Calculated properties

polar orthorhombic (Pca21) HfO2 with Ca on 3.12% of the cation sites and Mo on 3.12% of the cation sites, stress-free, one quasi-random Hf30CaMoO64 cell, lowest unconstrained path found for polarization reversal in 32 formula units by GGA-PBEsol (remark: not checked against measurements) => ferroelectric switching barrier 43.5 meV per formula unit
held-flat layered hexagonal AlN with As on the anion site at 2.08% occupancy, stress-free, Al48N47As cell by r2SCAN+rVV10 (remark: not checked against measurements) => a-axis lattice parameter 3.306 angstrom, c-axis lattice parameter 4.187 angstrom
hydroxylated monoclinic HfO2(001) slab carrying 7.6 bridging OH groups per square nanometer, loss peak (mostly the bend of OH bonded to two Hf) in the infrared difference spectrum (after less before, reacting groups only, field normal to the surface, 20 cm-1 line width) of the step O-H* + MoO2Cl2 → O-MoO2Cl* + HCl, 1.1 nm² cell by r2SCAN+rVV10 (remark: such values missed their lab check in r2SCAN+rVV10; the product may have lower forms) => harmonic frequency ω 1104 1/cm
reaction Cu(dmap)2* → Cu(CH3N(CH3)CH2C(CH3)O)(dmap)* + H* on Al-terminated θ-CuAl2(001) precovered with 15.9 Al per nm², 1.83 nm² cell, dmap: 1-dimethylamino-2-propoxide by RPBE//rev-vdW-DF2 (remark: the clean surface was searched harder than the layer; it binds differently on the clean surface) => transition-state energy relative to that on the clean surface, both referenced to the gas phase 0.21 eV
Si-H bond oxidation by HO2⁻ in water (Si cluster model Si(SiH3)3-H), 2 further explicit waters, etchant at 1 mol/L, multistep oxidation by PBE0-D3(BJ)/SMD//B3LYP-D4 (remark: this method missed its lab check) => ΔG of the reactant complex vs. separated reactants (25 °C) 34.9 kJ mol⁻¹, free energy of the Si–O bond-forming transition state TS1 relative to the isolated reactants at 25 °C 40.7 kJ mol⁻¹, G(adduct intermediate) − G(separated reactants) at 25 °C 34.8 kJ mol⁻¹, G(TS2) − G(separated reactants) for H–O bond making, Si–H and O–O bond breaking and H transfer at 25 °C 81.4 kJ mol⁻¹, free energy of the product complex with respect to the isolated reactants at 25 °C -401.1 kJ mol⁻¹
InGaZnO4 quenched into the amorphous state at 270 K ps⁻¹, In atom (neighbours O at 2.12, 2.17, 2.38, 2.42 and 2.47 Å; nearest metal Ga at 3.01 Å; 2.26 Å from the defect) with the most spin in its sphere at an O vacancy holding one H (charge 0; as H on metal; the missing O was bonded to 2 In, 1 Ga and 1 Zn; nearest metals In at 2.1 Å, Zn at 2.2 Å, In at 2.3 Å, Ga at 3.2 Å and Ga at 3.4 Å) by LAK on r2SCAN geometries (remark: not checked against measurements; a learned potential made the glass; it may ionize in a larger cell; the isotropic part lacks core polarization; this form is never the stable one in HSE06) => isotropic part of the ¹¹⁵In hyperfine tensor 7052 MHz, ¹¹⁵In A-tensor principal value (smallest by absolute value) 6978 MHz, ¹¹⁵In hyperfine coupling tensor principal component (intermediate in magnitude) 6984 MHz, largest-magnitude eigenvalue of the In-115 hyperfine matrix 7194 MHz
(2×1)-reconstructed bare diamond(100) surface with unbuckled dimers, Cl atom (in C2H6ClSi; bonded to Si) of reacted SiMe3Cl (split into C2H6ClSi (on C) and CH3 (on C)), coverage 0.99 per nm² by HSE06 ΔSCF on r2SCAN+rVV10 geometries (remark: its lab check passed, but had no case like this; other products may be lower) => binding energy Eb of the chlorine 2p3/2 level with respect to the vacuum level of the surface without adsorbates (calibrated to one measured line) 204.74 eV
gaseous CoH(cod), name: (1,5-cyclooctadiene)hydridocobalt by PBE0-D3(BJ)//ωB97X-D3(BJ) (remark: not checked against measurements) => VDE (anion) 0.70 eV
alpha-Al2O3 (R-3c), N on O's site next to Zn on Al's site, charge -1, spin 1/2, about C1 symmetry, nucleus: O with 4 Al at 1.85 to 1.99 Å, 2.63 Å from the atom with the most spin by HSE => principal component of A(¹⁷O) with the smallest absolute value -5.57 MHz, principal component of A(¹⁷O) with the second-largest magnitude -5.60 MHz, principal component of A(¹⁷O) with the largest absolute value -23.1 MHz, core spin-polarisation contribution to A_iso(¹⁷O) 4.48 MHz
YAl3N4 (Cm), Sr_{Y}, an ordered alloy by DD-RSH-CAM (remark: the carriers may be the host's own; a charge may not be stable; this method missed its lab check) => transition level ε(3+/+) measured from the VBM 1.01 eV, transition level ε(3+/+) measured down from the CBM 3.25 eV, transition level ε(+/0) measured from the VBM 1.11 eV, transition level ε(+/0) measured down from the CBM 3.15 eV
amorphous oxide of In and Ga in the atomic ratio 3:1, O atom (bonded to 3 In and 1 Ga; 3.71 Å from the defect) (the lower in coupling of 2 such) at interstitial H (charge -1; as a hydroxyl; nearest metals Ga at 2.3 Å, In at 2.6 Å, In at 2.8 Å, Ga at 3.0 Å and In at 3.3 Å) by LAK on r2SCAN geometries (remark: such values missed their lab check; a learned potential made the glass; the structure isn't a minimum in HSE06; it may ionize in a larger cell; metals trap two of the electrons, and in HSE06 such forms are almost never as stable as charge +1; includes a lasting rearrangement of the glass) => C_Q (e²qQ/h) of ¹⁷O -1.41 MHz
amorphous In-Zn oxide (In:Zn = 5:1), O atom (bonded to 2 In and 1 Zn at 1.98 to 2.15 Å), defect-free, quenched sample 3 by HSE06 on r2SCAN geometries (remark: such values missed their lab check; a learned potential made the glass) => C_Q (e²qQ/h) of ¹⁷O 2.99 MHz